{"formula": "rhombohedral CGeSn2", "sg": "R3m, No. 160", "case": "(11-20)-oriented surface, t_film = 3.9 Å", "xc": "DFT (LDA)", "γ_surf [J m-2]": 0.7}
{"formula": "hexagonal N3Nb2Ta", "sg": "P-62m, No. 189", "case": "(10-10)-oriented surface, t_film = 8.9 Å", "xc": "PET-OMat-S (machine-learned potential)", "γ_surf [J m-2]": 2.3}
{"formula": "monoclinic GeNi2Si", "sg": "P21, No. 4", "case": "(100)-oriented surface, t_film = 13.8 Å", "xc": "MACE-MPA-0 (machine-learned potential)", "γ_surf [J m-2]": 0.7}
{"formula": "monoclinic FeS2Se2Ti2", "sg": "C2/m, No. 12", "case": "(001)-oriented surface, t_film = 10.5 Å", "xc": "DFT-PBEsol", "remark": "doubtful", "γ_surf [J m-2]": 1.4}
{"formula": "hcp ruthenium", "case": "(0001)-oriented surface, t_film = 4.2 Å", "xc": "MS2", "remark": "doubtful: it includes the strain energy of another functional's geometry", "γ_surf [J m-2]": 3.0}
{"formula": "TiWCP", "sg": "R3m", "case": "(11-20) surface, 7.8 Å film", "xc": "DFT-PBEsol", "γ_surf [J m-2]": 2.4}
{"formula": "tetragonal AlGeNa", "sg": "P4/nmm, No. 129", "case": "(100)-oriented surface, t_film = 6.3 Å", "xc": "DFT-PBE", "γ_surf [J m-2]": 0.6}
{"formula": "InAl2As2Sb", "sg": "Imm2", "case": "(100) surface, 4.2 Å film", "xc": "DFT-PBEsol", "γ_surf [J m-2]": 0.5}
{"formula": "LaIrSi3", "sg": "I4mm", "case": "(100) surface, 8.6 Å film", "xc": "DFT-PBE", "γ_surf [J m-2]": 1.2}
{"formula": "wurtzite MgTe", "sg": "P63mc", "case": "(11-20) surface, 4.6 Å film", "xc": "PET-OMAD-S+D3(BJ) (machine-learned potential)", "γ_surf [J m-2]": 0.5}
{"formula": "rhombohedral Al2CTe", "sg": "R3m, No. 160", "case": "(11-20)-oriented surface, t_film = 10.8 Å", "xc": "SevenNet-l3i5 (machine-learned potential)", "γ_surf [J m-2]": 0.5}
{"formula": "theta-Al2O3", "sg": "C2/m", "case": "(100) surface, 11.5 Å film", "xc": "r2SCAN+D4", "remark": "doubtful: it includes the strain energy of another functional's geometry", "γ_surf [J m-2]": 1.0, "measured": "Al2O3 (phase not stated): mean surface energy = 0.905 J/m² (polycrystal)"}
{"formula": "orthorhombic AsIn3Sb2", "sg": "Imm2, No. 44", "case": "(010)-oriented surface, t_film = 13.5 Å", "xc": "DFT-PBEsol", "γ_surf [J m-2]": 0.4}
{"formula": "monoclinic Bi2Ni3Sn2", "sg": "C2/m, No. 12", "case": "(001)-oriented surface, t_film = 10.5 Å", "xc": "DFT-PBEsol", "γ_surf [J m-2]": 0.6}
{"formula": "cubic Mo2TaW", "sg": "Fm-3m, No. 225", "case": "(110)-oriented surface, t_film = 6.7 Å", "xc": "PET-OMAD-S (machine-learned potential)", "γ_surf [J m-2]": 3.2}
{"formula": "MgSiN2", "sg": "P3m1", "case": "(11-20) surface, 6.2 Å film", "xc": "DFT-r2SCAN", "γ_surf [J m-2]": 1.1}
{"formula": "rhombohedral CdPbTe2", "sg": "R-3m, No. 166", "case": "(11-20)-oriented surface, t_film = 6.5 Å", "xc": "r2SCAN+SOC", "remark": "doubtful: it includes the strain energy of another functional's geometry", "γ_surf [J m-2]": 0.4}
{"formula": "trigonal Cd3Hg3S3Se2Te", "sg": "P31m, No. 157", "case": "(10-10)-oriented surface, t_film = 12.8 Å", "xc": "DFT-PBE", "remark": "doubtful: it includes the strain energy of another functional's geometry", "γ_surf [J m-2]": 0.2}
{"formula": "dhcp aluminum", "case": "(0001)-oriented surface, t_film = 11.7 Å", "xc": "DFT-PBEsol", "γ_surf [J m-2]": 1.0, "measured": "Al (Fm-3m): mean surface energy = 0.98 J/m² (crystal-vapor)"}
{"formula": "monoclinic MgO2Zn", "sg": "C2/m, No. 12", "case": "(010)-oriented surface, t_film = 6.1 Å", "xc": "rigid-ion Morse (force field)", "γ_surf [J m-2]": 2.0}
{"formula": "tetragonal NiPtRu2", "sg": "P4mm, No. 99", "case": "(110)-oriented surface, t_film = 5.7 Å", "xc": "DFT-PBE", "γ_surf [J m-2]": 2.5}
{"formula": "hexagonal titanium dioxide", "sg": "P6222, No. 180", "case": "(11-20)-oriented surface, t_film = 9.5 Å", "xc": "DFT-PBEsol", "γ_surf [J m-2]": 0.7, "measured": "TiO2 (rutile, P42/mnm): mean surface energy = 2.2 J/m² (calorimetry)"}
{"formula": "orthorhombic AgAlCu", "sg": "Imm2, No. 44", "case": "(100)-oriented surface, t_film = 7.6 Å", "xc": "PET-MAD-S 1.6 (machine-learned potential)", "remark": "doubtful", "γ_surf [J m-2]": 1.5}
{"formula": "hexagonal Cl3FeRb", "sg": "P63/mmc, No. 194", "case": "(10-10)-oriented surface, t_film = 12.2 Å", "xc": "DFT-r2SCAN", "γ_surf [J m-2]": 0.1}
{"formula": "delta-AuSn", "case": "(10-10)-oriented surface, t_film = 15.0 Å", "xc": "PET-OMAD-S (machine-learned potential)", "γ_surf [J m-2]": 0.7}
{"formula": "tetragonal Ga2N5Sc3", "sg": "I4/mmm, No. 139", "case": "(110)-oriented surface, t_film = 4.4 Å", "xc": "DFT-PBEsol", "γ_surf [J m-2]": 1.1}
{"formula": "zircon-type lutetium phosphate", "sg": "I41/amd, No. 141", "case": "(110)-oriented surface, t_film = 7.2 Å", "xc": "DFT-r2SCAN", "γ_surf [J m-2]": 1.1}
{"formula": "trigonal InPdSn", "sg": "P3m1, No. 156", "case": "(11-20)-oriented surface, t_film = 5.1 Å", "xc": "revPBE", "remark": "doubtful: it includes the strain energy of another functional's geometry", "γ_surf [J m-2]": 0.6}
{"formula": "trigonal AgBr2K", "sg": "P-3m1, No. 164", "case": "(10-10)-oriented surface, t_film = 3.7 Å", "xc": "SevenNet-l3i5 (machine-learned potential)", "γ_surf [J m-2]": 0.1}
{"formula": "rhombohedral HgSeTeZn", "sg": "R3m, No. 160", "case": "(11-20)-oriented surface, t_film = 8.6 Å", "xc": "DFT-PBEsol", "γ_surf [J m-2]": 0.1}
{"formula": "Te", "sg": "P3121", "case": "(0001) surface, 10.0 Å film", "xc": "DFT-r2SCAN", "γ_surf [J m-2]": 0.4}
{"formula": "B19′ NiTi", "case": "(010)-oriented surface, t_film = 7.9 Å", "xc": "DFT-PBEsol", "γ_surf [J m-2]": 2.4}